DFT results

We ran r²SCAN on the C_O-Y_Hf associate in monoclinic HfO2 (P21/c, monoclinic) (charge 0, at a 3-fold site of O, C1 symmetry) and found that its bond length C-O (at the defect) is 1.480 Å and its net spin moment is 1 μB.

We ran transition-state theory on rev-vdW-DF2//r2SCAN+rVV10 on the reaction O-H* + Mo(cht)(CO)3 → O-Mo(CO)3(cht·H)* (Mo(cht)(CO)3 = tricarbonyl(cycloheptatriene)molybdenum) on amorphous Ta2O5 with 4.7×10¹⁴ OH/cm² (1.27 nm² cell, gas at 10 Pa) (remark: this method missed its lab check on sticking probabilities; one patch of a glass that a learned potential made; the product can fall back, so it assumes a further step that takes 1 s; the saddle may be that of another motion; the slab has a lower form; with estimated vibrations) and found that its log10 of the net rate per site in s⁻¹, ignoring competing reactions (150 °C) is -6.4, its log10 of the net rate per site in s⁻¹, ignoring competing reactions (250 °C) is -8.0, its log10 of the net rate per site in s⁻¹, ignoring competing reactions (350 °C) is -9.2 and its log10 of the net rate per site in s⁻¹, ignoring competing reactions (450 °C) is -10.0.

We ran r²SCAN on the B_Si-N_Si associate in diamond cubic Si (Fd-3m, cubic) (charge -1, C3v symmetry, atom: the defect's N, with 3 Si as neighbours) and found that its on-site force constant (stiffest axis, with all other atoms held) is 19.1 eV/Å², its on-site force constant (middle axis, with all other atoms held) is 18.9 eV/Å² and its on-site force constant (softest axis, with all other atoms held) is 5.51 eV/Å².

We ran binary-encounter-Bethe (BEB) theory on Hartree-Fock orbitals with an ωB97M-V threshold on gaseous TiF4(NHMe2) (name: (dimethylamine)tetrafluorotitanium) (remark: not checked against measurements; Hartree-Fock's electronic state may differ from DFT's) and found that its total electron-impact ionization cross section at 12 eV is 0.0711 Å², its total electron-impact ionization cross section at 15 eV is 0.325 Å², its total electron-impact ionization cross section at 20 eV is 2.00 Å², its total electron-impact ionization cross section at 30 eV is 6.35 Å², its total electron-impact ionization cross section at 50 eV is 10.9 Å² and its total electron-impact ionization cross section at 70 eV is 12.7 Å².

When Ru(EtCp)2 adsorbed on a free monolayer of h-BN (coverage 0.74 per nm², intact) is calculated with r2SCAN+rVV10, the shortest nonbonded distance from adsorbate H to surface B is 2.55 Å and the largest change in Ru-C bond length on adsorption is -0.010 Å.

When a Cl atom (in Cl3Hf; bonded to Hf, and to Ga of the surface; one of 2 alike) of the adsorbed product of the step HfCl4 → HfCl3* + Cl* on clean (10-10) surface of GaN (coverage 1.01 per nm²) is calculated with r2SCAN ΔSCF on r2SCAN+rVV10 geometries (remark: its lab check passed, but had no case like this; the product may have lower forms), the core-level Cl 2p3/2 binding energy (from the vacuum level of the adsorbate-free surface, calibrated to one measured line) is 204.32 eV.

When the tetragonal polymorph of ZrO2 (P42/nmc) with 6.25% of its cation sites taken by In and 6.25% by Ta (stress-free, one quasi-random Zr28In2Ta2O64 cell) is calculated with r2SCAN+rVV10, the density is 6.424 g/cm³ and the effective polar phonon frequency is 189 cm-1.

When bis(cyclopentadienyl)ruthenium adsorbed on a full inhibitor layer of butanal (bound by butanal → C4H7O* + ½ H2; 3.8 per nm²) on clean Ru(0001) (1.57 nm² cell) is calculated with r2SCAN+rVV10 (remark: not checked against measurements), the molecular adsorption energy (negative if bound) is -0.72 eV.